First-principles data

Carbon replacing oxygen neighboring interstitial hydrogen in monoclinic HfO2 [#14] (on the O site with 3 Hf neighbours at a mean 2.08 Å, net spin 1 μB at charge +2 and 0 μB at charge +1) was studied in r²SCAN (remark: it has rearranged away from the named sites; one charge is never the lowest (negative U); such energies were too low in their lab check), where its classical (Franck-Condon) emission energy for radiative electron capture at charge +2 equals 1.79 eV and its vertical optical transition energy for electron ionization at q = +1 equals 3.93 eV.